DFT results

Pt2 Ti1 in Immm was studied in HSEsol, where its DOS within ~0.2 eV of E_F equals 0.358 states/eV per atom and its average Fermi velocity equals 6.202 10⁵ m/s.